- bare Nb(110) following sulfur adsorption, 9.8 × 10¹⁴ cm⁻² S added, surface area of 0.92 nm² per cell: r2SCAN+rVV10 (remark: a rebuilt layer, which a real surface needn't reach; from a provisional projection) ICOHP(S-Nb), mean for added S bonded to 4 Nb -2.71 eV, mean BO(S–Nb) by ICOBI, added S bonded to 4 Nb 0.48